DFT results

We ran DFT (r2SCAN) on MnPd₆Al₅ (Cmmm) and found that its states at the Fermi level per eV per atom of its element (Mn 3d) is 0.25, its states at the Fermi level per eV per atom of its element (Pd 4d) is 0.20 and its states at the Fermi level per eV per atom of its element (Al 3p) is 0.31.
When Y₄Rh₂Pt (R-3m) is calculated with DFT (r2SCAN), the colour CIELAB (L*) is 78, the colour CIELAB (a*) is -1, the colour CIELAB (b*) is 14 and the colour CIELAB (C*) is 14.
We ran DFT (r2SCAN) on AgAu5In (C2/c) and found that its resistivity times mean free path along worst axis is 15.3 ×10⁻¹⁶ Ω m².
When CrHP2O7·7H2O (P-1) is calculated with r²SCAN+U+rVV10, the other spins edge below the valence band top is 0.65 eV and the other spins edge above the conduction band bottom is 0.56 eV.
When TlSnAsF₆ (P3) is calculated with r²SCAN+rVV10, the hole mass (in the ab plane) is 13 m_e and the hole mass (along c) is 2.0 m_e.
We ran hybrid DFT (HSE06) on SrSn3O4 (P-62c) and found that its calculated least direct gap is 2.35 eV, its calculated band gap with spin-orbit coupling is 2.34 eV and its calculated least direct gap with spin-orbit coupling is 2.34 eV.
When NaTl4F12 (I4/mmm) is calculated with DFT (r2SCAN), the states at Fermi level with spin-orbit coupling is 0.08 per eV per atom.
When Ca₅Co₂Sc₂O₁₂ (C2) is calculated with r²SCAN+U, the volume is 12.2 Å³/atom.
When MnNiIr₂ (I4/mmm) is calculated with DFT (r2SCAN), the quadrupole coupling size (Ni) is 3.26 MHz and the highest NQR line (Ni) is 1.63 MHz.
When Sc6AlTe2 (P-62m) is calculated with DFT (r2SCAN), the reflectance (450 nm) is 39 %, the reflectance (550 nm) is 46 %, the reflectance (633 nm) is 53 % and the reflectance (650 nm) is 53 %.
We ran DFT (r2SCAN) on BaNiGa (P2₁/c) and found that its states at the Fermi level is 0.66 per eV per atom.
When Fe₁₄O₁₅ (P-1) is calculated with r²SCAN+U shifted to the HSE06 gap, the refractive index at long wavelengths is 2.28, the electronic permittivity is 5.21, the refractive index at 589 nm is 2.20, the birefringence at long wavelengths is 0.116, the birefringence at 589 nm is 0.832 and the onset of direct absorption at 1 per μm is 1.92 eV.